We ran LAK + Boltzmann transport on Mo/Si-terminated β-W-type (A15) Mo3Si(100) at a coverage of one C adatom per cell (slab supercell with a 95 Å² surface area per side) (remark: the same calculation in r2SCAN missed its lab check on pure metals) and found that its 1 - p (0 for a specular surface) is 0.587, its surface-scattering contribution to the resistivity–thickness product per surface, thick-film limit, averaged over current directions is 11.82 μΩ cm nm, its excess resistivity–thickness product per surface in the thick-film limit, along the less resistive of two orthogonal in-plane directions is 11.81 μΩ cm nm, its resistivity increase times film thickness per surface in the thick-film limit, for current along the more resistive of two perpendicular surface axes is 11.83 μΩ cm nm, its diffuse surface scattering cross section per defect is 46.5 Å² and its excess ρ·t over the clean surface for a normalized defect density of 1 nm⁻² is 9.36 μΩ cm nm.
When the gas-phase dissociative electron attachment e⁻ + SnH(NMe2) → SnH⁻ + NMe2 is calculated with ωB97M-V//ωB97X-D3(BJ) (remark: not checked against measurements), the thermochemical threshold at 0 K is 1.56 eV.
When SiH3Cl on a Si(100)-(2×1) slab whose dimers each hold one OH and one H, with all OH on the same side of the row (molecular adsorption, coverage 0.85 nm⁻²) is calculated with rev-vdW-DF2//r2SCAN+rVV10 (remark: not checked against measurements), the adsorbate binding energy E_b (more negative = stronger binding) is -0.39 eV.
We ran HSE06 (partly with r2SCAN force constants) + T-matrix and Boltzmann transport on the point defect Mg_Ge in zinc-blende Ge0.5Si0.5 (F-43m) (ordered approximant, net defect charge -2 e, 1×10²⁶ defects/m³, e-ph scattering omitted) (remark: the same calculation in r2SCAN missed its lab check on dopants that give free carriers; the change in the bonds probably reaches beyond the atoms calculated; the real, disordered material conducts heat much less well) and found that its lattice thermal conductivity (T = 300 K, boundary mean free path Λ_b = 20 nm) is 7.96 W/m-K, its lattice thermal conductivity (T = 300 K, boundary mean free path Λ_b = 100 nm) is 16.5 W/m-K and its lattice thermal conductivity (T = 300 K, boundary mean free path Λ_b = 1000 nm) is 30.6 W/m-K.
When the point defect Co_Ga in hexagonal GaN (most favourable atomic arrangement for each defect charge) is calculated with DFT (r2SCAN) (remark: not checked against measurements), the acceptor ionization energy (0/-1) is 1.28 eV, the rate of change with pressure of E_T − E_V for the (0/-1) level is 9 meV/GPa and the d(E_C − E_T)/dp, 0/-1 level is 27 meV/GPa.
When a freestanding HfO2 membrane with (111) faces and 5 cation layers, derived from the polar oIII polymorph (Pca2_1) (polar axis [001], HCl-covered surfaces (3 HCl/45 Å² each)) is calculated with r2SCAN+rVV10 (remark: not checked against measurements), the interlayer spacing between cation layers 1 and 2 (numbered from the positively polarized surface) is 2.867 Å, the interlayer spacing between cation layers 2 and 3 (numbered from the positively polarized surface) is 2.977 Å, the interlayer spacing between cation layers 3 and 4 (numbered from the positively polarized surface) is 2.966 Å and the interlayer spacing between cation layers 4 and 5 (numbered from the positively polarized surface) is 3.011 Å.
When a surface Si vacancy on Ru/Si-terminated RuSi(110) (CsCl structure) (ideal truncation of the bulk crystal) is calculated with r2SCAN + transition-state theory with r2SCAN vibrations (remark: this method missed its lab check on pure metals' adatoms), the log10 of the in-plane defect diffusivity perpendicular to [001] in cm²/s at 300 °C is -17.5, the log10 [δ_sD_s (cm³/s)] across [001], 100 °C, stoichiometric compound is -66.4, the log10 [δ_sD_s (cm³/s)] across [001], 300 °C, stoichiometric compound is -46.5 and the log10 [δ_sD_s (cm³/s)] across [001], 400 °C, stoichiometric compound is -41.0.
When C on O's site next to N on O's site in alpha-Al2O3 (R-3c) (charge +1, spin 1, about C1 symmetry, nucleus: N with 1 C at 1.37 Å and 3 Al at 1.90 to 2.05 Å, part of the defect, 1.37 Å from the atom with the most spin) is calculated with r2SCAN on HSE06 geometries (remark: the ground state is unsure; in a test radical the isotropic part was over 25% off the all-electron value), the isotropic ¹⁴N hfcc is 8.57 MHz and the nitrogen-14 anisotropic hyperfine parameter (A∥ − a)/2 is 5.61 MHz.